Calculated properties

At the r2SCAN level, orthorhombic Ta₂MgO₆ (space group Cmmm) shows an electron band mass of 0.98 m0.

According to HSE06, cubic AlIrMnNb (space group F4̄3m) has a bulk modulus K of 245 GPa.